r2SCAN gives an unsupported Ø 0.62 nm nanowire with [101̄0] axial orientation, made of Al₃Cu₂ in P3̄m1 (15-atom Al₉Cu₆ repeat unit) (remark: this method missed its lab check on elements' work functions; magnetic here, unlike the bulk, perhaps spuriously) a workfunction ϕ of 4.40 eV.

rev-vdW-DF2//r²SCAN+rVV10 gives the reaction HCl(g) → Cl(surface) + 1/2 H2(g) on Cl-covered buckled-dimer Si₀.₅Ge₀.₅(100)-p(2×2) (1.6 Cl per nm², starting from the bare surface) (1.23 nm^2 surface supercell) (remark: r2SCAN+rVV10 missed its lab check on metals; one random arrangement of the alloy) a mean reaction energy between zero coverage and this coverage of -1.47 eV.

r2SCAN predicts that As on Ga's site next to Mg on Ga's site in zinc-blende GaAs in F-43m (charge -1, atom: As with 4 As at 2.50 to 2.62 Å, part of the defect) has a net Bader charge on As in the ground state of 0.22 e and a shift in the QTAIM atomic charge of As from its value in the defect-free crystal of 0.89 e.

r²SCAN+rVV10 predicts that a shorted metal-ferroelectric-metal structure of Pca2_1 Hf₀.₅Zr₀.₅O₂(001) with Ti-terminated TiN(111) as top and bottom electrodes (8 cation planes thick, ordered alloy, rock-salt TiN strained to fit the film, abrupt single-domain model, polarization counted from cubic fluorite, polarized from bottom to top, with one O vacancy between cation planes 2 and 3 from the bottom, on a site that is threefold in the bulk, one per 79 Å², neutral cell, planes counted from the interface that the polarization points away from) (remark: not checked against measurements; the film became distorted at an interface) has a N(E_F) in cation plane 1 of 0.24 per eV per cation, a N(E_F) in cation plane 2 of 0.015 per eV per cation, a N(E_F) in cation plane 3 of 0.0024 per eV per cation, a N(E_F) in cation plane 4 of 0.00035 per eV per cation, a N(E_F) in cation plane 5 of 0.0011 per eV per cation and a N(E_F) in cation plane 6 of 0.014 per eV per cation.

r²SCAN+rVV10 predicts that the reaction Te-O + NH3 → Te-NH2 + H-O of one molecule with one Te-O bond in TeO₂ with an amorphous structure (single typical site: bond length 1.99 Å, Te under attack with 4 O neighbors, departing O with 2 Te neighbors and a bond angle of 126°) (remark: a learned potential made the glass) has a ZPE(pre-reaction complex) − ZPE(free molecule) − ZPE(empty glass) of 0.14 eV.

r2SCAN predicts that an O atom (bonded to 2 In, 1 Ga and 1 Zn; 3.29 Å from the defect) at an O vacancy with one H 2.3 Å away (charge -1; as H on metal; the missing O was bonded to 2 In and 2 Zn; the metals nearest to the vacant site are Zn at 1.6 Å, In at 1.8 Å, Zn at 1.9 Å, In at 2.3 Å and Ga at 3.4 Å) in amorphous InGaZnO₄ generated with a cooling rate of 270 K/ps (remark: not checked against measurements; a learned potential made the glass; it may ionize in a larger cell; metals trap two of the electrons, and in HSE06 such forms are almost never as stable as charge +1; without the cell's charged background, about 0.2 eV higher per unit of positive charge; with the core hole its sign may differ) has an initial-state O 1s binding energy relative to the average for oxygen in the defect-free film of -0.14 eV and an O 1s binding energy shift without final-state effects, relative to the same atom in the absence of the defect of -0.03 eV.

r²SCAN ΔSCF on r²SCAN+rVV10 geometries gives a W atom (in F5W; bonded to 5 F, and to Al of the surface) of the adsorbed product of the step WF6 → WF5* + F* on clean Al(111) surface (coverage = 0.91/nm2) (remark: its lab check passed, but had no case like this; its calibration, in a metal, may not carry over; the product may have lower forms; less sure for a transition metal in a compound) a W 4f7/2 core-level binding energy (CLBE, Fermi-level reference, aligned to one measured peak) of 32.81 eV.

HSE06 ΔSCF on r²SCAN geometries gives a nearest-neighbor Zr_Al–C_N pair in wurtzite aluminium nitride in P6₃mc (charge 0, atom: Zr with 1 C at 2.04 Å and 4 N at 2.07 to 2.92 Å, part of the defect) (remark: such values missed their lab check, which had only other elements) a Zr 3d BE shift referenced to the zirconium-on-aluminum defect with charge +1 of -1.47 eV.

r²SCAN + T-matrix and Boltzmann transport predicts that interstitial Cu in alpha-Ga2O3 in R-3c (charge +1, no free-carrier scattering, 1e20 defects/cm³) (remark: this method missed its lab check on dopants that give free carriers; the defect's scattering is probably a little low; rough, as an atom is too loosely held to be harmonic) has a mode-averaged phonon-defect scattering rate at ν = 1.5 THz of 4.2 ns⁻¹, a mode-averaged phonon-defect scattering rate at ν = 2 THz of 15 ns⁻¹, a mode-averaged phonon-defect scattering rate at ν = 3 THz of 100 ns⁻¹, a mode-averaged phonon-defect scattering rate at ν = 4 THz of 89 ns⁻¹, a mode-averaged phonon-defect scattering rate at ν = 6 THz of 86 ns⁻¹ and a mode-averaged phonon-defect scattering rate at ν = 8 THz of 130 ns⁻¹.

r2SCAN gives a Pᵢ center in AlN₂Ti in I4₁/amd (alternative low-energy site, P replacing and ejecting N, neighbours 3 Al + 3 Ti + 2 N, displaced N host atoms, 0.08 Å from closest ideal N position) (remark: not checked against measurements; the small cell strains the interstitial, raising its energy) a ΔE above the r2SCAN lowest-energy site, where P has 3 Al, 3 Ti and 2 N neighbors and host N is displaced off its lattice sites, excluding ZPE of 0.11 eV.

r²SCAN+rVV10 predicts that O2 adsorbed on GaN(10-10), with one NH2 on each top Ga and one H on each top N (coverage 1.01 per nm², intact) (remark: not checked against measurements) has an adsorption energy, negative when adsorption is favourable of -0.15 eV.

HSE06 on r²SCAN geometries gives an O atom (bonded to 2 In and 1 Zn; 2.92 Å from the defect) at an O vacancy holding one H (charge -1; as H on metal; the missing O was bonded to 3 In and 1 Zn; nearest metals Zn at 1.8 Å, In at 1.9 Å, Zn at 2.0 Å, In at 2.8 Å and In at 3.7 Å) in a-InZnO (In:Zn = 1:3) (remark: such values missed their lab check; a learned potential made the glass; it may ionize in a larger cell; metals trap two of the electrons, and in HSE06 such forms are almost never as stable as charge +1; includes a lasting rearrangement of the glass) a ¹⁷O quadrupolar coupling constant C_Q of 4.54 MHz.

HSE06 predicts that a Ga-site vacancy close to the SiO₂/GaN(11̄00) interface (1.5 Å into the GaN from interface 2, at a site bonded to 4 N, Fermi level at the VBM of GaN, against α-Ga) (remark: one site in one model; a hybrid's energy for a metal is a doubtful reference; not checked against measurements) has a formation energy for a defect charge of 0 of 7.58 eV, a formation energy for a defect charge of -1 of 8.90 eV and a formation energy for a defect charge of -2 of 10.65 eV.

ωB97M-V//ωB97X-D3(BJ) gives the gas-phase protolysis ScCp2Cl + HCl → ScCpCl2 + CpH (remark: this method missed its lab check on transition metals' reaction enthalpies) a ΔH_rxn at 298 K of 1.8 kJ/mol, a ΔG_rxn (100 °C, 1 bar) of -14.9 kJ/mol, a ΔG_rxn (200 °C, 1 bar) of -19.1 kJ/mol, a ΔG_rxn (300 °C, 1 bar) of -23.1 kJ/mol and a ΔG_rxn (400 °C, 1 bar) of -26.9 kJ/mol.

r²SCAN-D4//ωB97X-D3(BJ) predicts that the product complex of the gas-phase protolysis Mo(N(CH3)2)4 + (CH3)2NNH2 → Mo(CH3N(CH3)NH)(N(CH3)2)3 + HN(CH3)2 (singlet spin state) (remark: not checked against measurements) has a ΔH_298 with respect to the isolated reactants of -48.7 kJ/mol.

ωB97M-V/SMD//B3LYP-D4 predicts that TS3 (Ge(OGeH₃)₂(OH)-OGeH₃ + HF, Ge–O cleavage path, GeO₂ cluster model, aq.) (3 further explicit waters, etchant at 1 mol/L, associative path; at this point: Ge-O breaks) has a bond order (Wiberg) of the Ge–O linkage to the departing fragment of 0.08, an IAO charge on the central Ge atom of 1.79 e and an IAO partial charge of the leaving oxygen atom of -0.85 e.

binary-encounter-Bethe (BEB) theory on G0W0 levels//ωB97X-D3(BJ) predicts that gaseous FeCp(SiH3)(CO)2 (name: dicarbonyl(cyclopentadienyl)(silyl)iron) (remark: not checked against measurements) has a total ionization cross section at an incident electron energy of 70 eV of 25.1 Å², a total ionization cross section at an incident electron energy of 100 eV of 25.1 Å², a total ionization cross section at an incident electron energy of 200 eV of 20.9 Å², a total ionization cross section at an incident electron energy of 500 eV of 12.8 Å² and a total ionization cross section at an incident electron energy of 1000 eV of 7.90 Å².

r²SCAN+rVV10 gives a regular Ga-O bond near the interface of amorphous SiO₂ on β-Ga₂O₃(2̄01) (0.0 Å into the β-Ga2O3 from interface 1, total charge 0, reaction: Ga-O + NH3 → Ga-NH2 + H-O) (remark: one path at one site in one model; not checked against measurements) an E_a,fwd of 0.72 eV, an activation energy of the reverse reaction of 0.37 eV and a reaction energy of 0.35 eV.

one-shot HSE06 on r²SCAN+rVV10 orbitals and geometries gives a free-standing (-111) film of 6 cation layers cut from monoclinic (P21/c) Hf0.5Zr0.5O2 (Hf and Zr in alternate planes, with 2 H2O taken up on each face, doped with 1 Si for Hf per 44 Å² cell, dopants in the second cation layer at the face with the higher vacuum level before doping) (remark: not checked against measurements) a Si solution energy E_sol (α-cristobalite as source, monoclinic HfO₂ as by-product) of 1.854 eV per Si.

ωB97M-V/SMD//B3LYP-D4 gives the third intermediate in the aqueous cleavage of the Si-N bond of Si(OSiH3)(NH2)2-NHSiH3 (a cluster model of silicon oxynitride) by H3PO4 with H3O⁺ (3 further explicit waters, etchant at 1 mol/L, its parts already together, associative path; at this point: adduct) a bond order (Wiberg) of the Si–N linkage to the departing fragment of 0.68, an IAO charge on the central Si atom of 1.74 e and an IAO partial charge of the leaving nitrogen atom of -1.19 e.

r2SCAN predicts that an added chlorine atom in amorphous Ti₃₇Al₂₇C₃₆ (in one cell, at the most stable site, with nearby atoms Al 2.30, Ti 2.41, Ti 2.57, Ti 2.71 Å away) (remark: a most stable site has a host atom moved to another place, and a lower one may have been missed; a learned potential made the glass) has a chlorine vibrational wavenumber in the fixed host (lowest of three modes) of 181 cm-1, a frozen-host Cl vibrational frequency ν_2 (second of three in ascending order) of 256 cm-1 and a Cl vibrational frequency (frozen host, highest of three modes) of 298 cm-1.

transition-state theory on rev-vdW-DF2//r²SCAN+rVV10 gives the reaction AsH2C(CH3)3(g) → AsHC(CH3)3* + H* (dissociative adsorption) at the two atoms of one dimer (bare As and bare As) on clean InAs(001)(2×4)-β2 (at a top dimer, A_cell = 2.96 nm²) (remark: r2SCAN+rVV10 missed its lab check on barriers; the adsorbed state is at another site) a lg(k/s⁻¹), adsorbed state → TS, at 400 °C of 3.5, a lg(k/s⁻¹), adsorbed state → TS, at 550 °C of 5.2 and a lg(k/s⁻¹), adsorbed state → TS, at 700 °C of 6.4.

transition-state theory on HSE06-D3(BJ)//r²SCAN+rVV10 gives the reaction O-Fe(C5H5)* + H2O → O-Fe(OH)* + CpH (co-reactant's ligand exchange; following O-H* + FeCp2 → O-Fe(C5H5)* + CpH; the grafted Fe is bonded to one O and one OH of the surface) on α-cristobalite SiO₂(101) with single silanols (one OH per surface Si) at 4.9 per nm² (periodic surface cell, 1.63 nm²) (remark: r2SCAN+rVV10 missed its lab check on barriers; the products lie above the transition state) a common logarithm of the barrier-crossing frequency per free site, in s⁻¹, from the gas at 1 Torr and 100 °C of 5.0, a common logarithm of the barrier-crossing frequency per free site, in s⁻¹, from the gas at 1 Torr and 200 °C of 4.4, a common logarithm of the barrier-crossing frequency per free site, in s⁻¹, from the gas at 1 Torr and 300 °C of 4.0, a common logarithm of the barrier-crossing frequency per free site, in s⁻¹, from the gas at 1 Torr and 400 °C of 3.7, a log10 k (s⁻¹) for barrier crossing starting from an intermediate, 100 °C of 3.8 and a log10 k (s⁻¹) for barrier crossing starting from an intermediate, 200 °C of 5.6.

a collision-limit estimate on CCSD(T)//PBE0-D3(BJ) gives the gas-phase reaction Fe(OAc)3 → Fe(OAc)2 + OAc (remark: not checked against measurements; the program warned about an electronic state) a maximum possible log10 k∞ at 200 °C, k∞ in s⁻¹ of -15.5, a maximum possible log10 k∞ at 300 °C, k∞ in s⁻¹ of -9.4 and a maximum possible log10 k∞ at 400 °C, k∞ in s⁻¹ of -5.1.